Calculated properties

| Compound | Symmetry | Case | Theory | Remark | Result |
|---|---|---|---|---|---|
| non-crystalline In-Zn oxide of metal composition In:Zn = 2:1 | - | O atom (of a hydroxyl; neighbours Zn at 2.05 Å (which has 5 O), In at 2.20 Å (6 O); H at 0.969 Å; 0.97 Å from the defect) at interstitial H (charge +1; as a hydroxyl; nearest metals Zn at 2.4 Å, In at 2.6 Å, In at 2.8 Å, In at 2.8 Å and In at 3.4 Å) | r²SCAN with half a core hole | such values missed their lab check; a learned potential made the glass; includes a lasting rearrangement of the glass | shift of the onset of the O K-edge absorption (relative to the same atom without the defect) 1.73 eV; shift of the centroid of the O K-edge absorption (relative to the same atom without the defect) 1.59 eV |
| otherwise H-covered InN(0001) | - | reaction SiH2(g) + NH2* → NH(SiH3)* (insertion in a surface bond) at a surface In atom, H on three top atoms in four, a neighbouring In bears H, 1.30 nm² cell | rev-vdW-DF2//r²SCAN+rVV10 | not checked against measurements; a higher saddle may lie on the way; a structure isn't fully relaxed; the surface rearranged as it relaxed | transition-state energy (relative to the separated reactants) -0.37 eV |
| monoclinic HfO2 | P21/c | Ti on Hf's site next to interstitial F, charge -2, spin 1/2, about C1 symmetry, nucleus: Hf with 7 O at 2.06 to 2.24 Å, 3.37 Å from the atom with the most spin | r²SCAN on HSE06 geometries | - | net spin on the atom (in its Voronoi cell) 0.005 electrons |
| cubic SrTiO3 (Pm-3m) containing 6.2×10²⁰ cm⁻³ substitutional La on Sr sites (3.7% site fraction) | - | periodic array of neutral dopants, at the undoped r2SCAN lattice, no spin-orbit coupling | TASK on r²SCAN geometries | not checked against measurements; forms that distort the whole host were lower | band velocity relative to the undoped band's (corrected for the array's band folding, at the Fermi surface) 0.99; spectral weight kept by the unfolded band (at the Fermi surface) 100 %; share of the band on La (at the Fermi surface) 0.2 %; share of the band on the replaced atom before doping (at the Fermi surface) 0.1 % |
| third saddle point along the aqueous acidic hydrolysis path of the Si-O bond of Si(OH)F2-OSi(OH)3 (cluster model for SiO2) with H3O⁺ | - | 3 further explicit waters, etchant at 1 mol/L, associative path; at this point: H transfer | B3LYP-D4/C-PCM | - | magnitude of the imaginary frequency 430 cm-1 |
| tetragonal Al2Cu | I4/mcm | K diffusing by the vacancy mechanism, on Al's site, paired with a vacancy of Al | r2SCAN | - | magnetic moment of K (at the transition state) 0 μB; relaxation volume (at the transition state) 22.7 Å³; shortest K-Cu distance (at the transition state) 2.85 Å; shortest K-Al distance (at the transition state) 2.92 Å |
| an extra Ni atom in densified amorphous SiO2 | - | charge +1, mean over cells' lowest sites | r2SCAN | this method missed its lab check; the glass is a bond-switching model | distance from Ni to its nearest atom 2.02 Å |
| SiHMe3 adsorbed on fluorinated bixbyite Y2O3(111), with 3.1 bridging F per nm² | - | coverage 0.52 per nm², intact | r²SCAN+rVV10 | not checked against measurements | adsorption energy (negative if bound) -0.88 eV |
| cubic AlOs | Pm-3m | freestanding 1.48-nm-thick (110)-oriented thin film, 7 atomic layers | RPBE on rescaled r²SCAN geometries | - | density of states at the Fermi level 0.863 states/(eV atom) |
| Zn(C2H5)–acac bond cleavage in Zn(C2H5)(acac)*, leaving Zn(C2H5)* and acac*, on Pt(111) | - | acac: acetylacetonate | r²SCAN+rVV10//rev-vdW-DF2 | the same calculation in rev-vdW-DF2 missed its lab check | energy of the transition state relative to the gas-phase reactant -2.33 eV |
| cubic ScAl3 | Pm-3m | randomly distributed Ru_Al substitutional defects, 12.0 per 100 lattice sites, or 16% of the Al sites | LDA on PBEsol geometries | - | density of states at the Fermi level 0.47 states/(eV atom) |
| amorphous In-Zn oxide (In:Zn = 1:1) | - | O atom (bonded to 3 In and 1 Zn; to 3 In without the defect; 3.53 Å from the defect) at an O vacancy (charge 0; the missing O was bonded to 2 In and 2 Zn; nearest metals Zn at 1.7 Å, In at 1.8 Å, In at 2.1 Å, Zn at 2.3 Å and Zn at 3.0 Å) | r2SCAN | such values missed their lab check; a learned potential made the glass | quadrupole coupling C_Q of ¹⁷O -1.73 MHz; field-gradient asymmetry η 0.81 |
| low quartz (SiO2) | - | C_O–Ga_Si center, in its lowest form at each charge | DD-r²SCAN | the supercell may bias an open shell's anisotropy; not checked against measurements | slope of the formation energy with tensile biaxial strain in the (001) plane (charge -1, Fermi level at the valence band top) -99 meV/%; slope of the formation energy with tensile strain under uniaxial stress along [100] (charge -1, Fermi level at the valence band top, minimum over orientations) -86 meV/%; slope of the formation energy with tensile strain under uniaxial stress along [100] (charge -1, Fermi level at the valence band top, maximum over orientations) -4 meV/% |
| cubic W | Pm-3n | V in solid solution | PBEsol on r²SCAN geometries | the same calculation in r2SCAN missed its lab check on differences between solutes | equilibrium activation energy of diffusion by vacancies, from its most stable site 6.47 eV |
| Co | Fm-3m | N-O pair (interstitial N and interstitial O), 108-site supercell, 2.54 Å apart, sharing 2 host neighbours, N beside 6 Co, O beside 6 Co | PBEsol on rescaled r²SCAN geometries | not checked against measurements | binding energy (positive if they attract) -0.183 eV |
| CH(O)CHCHCHCHCH ring adsorbed on Ir(100) | - | - | rev-vdW-DF2 | - | net Bader charge on the adsorbate -0.59 e; work function change on adsorption (one adsorbate per 1.19 nm²) -1.02 eV; highest harmonic wavenumber of the adsorbate 3091 cm-1 |